DFT results

compound, case, theory, remark, result
hydroxylated monoclinic HfO₂(1̄11) slab with a terminal OH density of 2.3 nm⁻² and a bridging OH density of 2.3 nm⁻², "reaction Hf(NMe2)4 → Hf(NMe2)3* + NMe2* (Hf(NMe2)4 = tetrakis(dimethylamido)hafnium) at a full inhibitor layer of (dimethylamino)trimethylsilane (bound by SiMe3(NMe2) + H* → SiC3H9* + C2H7N; 3.1 per nm²), less one molecule per cell,, 1.31 nm² supercell", ωB97M-V//r2SCAN+rVV10, not checked against measurements; other bonds change too; the reference layer relaxed to a lower form, E(adsorbed products) − E(separated reactants) -0.76 eV
clean (100) surface of TiN, "reaction [C4H6O2]H* + RuO4 → [C4H6O2]ORuO2(OH)* at a full inhibitor layer of butanoic acid (bound by nPrCOOH → C4H7O2* + ½ H2; 5.6 per nm²), 10 Pa gas pressure, 1.78 nm² cell", transition-state theory on optB88-vdW//r2SCAN+rVV10, "not checked against measurements; an unconfirmed saddle; each molecule is taken to wait as the bound ion; the adsorbed precursor is ionized, so this holds only at about one per cell; the product can fall back, so it assumes a further step that takes 1 s; with estimated vibrations", "log10 of the net rate per site in s⁻¹ at 150 °C, ignoring competing reactions -6.4; log10 of the net rate per site in s⁻¹ at 250 °C, ignoring competing reactions -4.7; log10 of the net rate per site in s⁻¹ at 350 °C, ignoring competing reactions -6.0"
dried a-SiO₂ substrate with strained Si exposed at the surface and free OH at 1.4 groups/nm², "reaction Mo(PhEt)2 → Mo(PhEt)* + PhEt (with further changes of bonds; Mo(PhEt)2 = bis(ethylbenzene)molybdenum), 1.45 nm² supercell", rev-vdW-DF2//r2SCAN+rVV10, not checked against measurements; one patch of a glass that a learned potential made; other bonds change too; the slab has a lower form, "E(adsorbed products) − E(separated reactants) -0.64 eV; reaction energy to the fully separated products, referenced to the separated reactants -0.06 eV; product desorption energy 0.58 eV"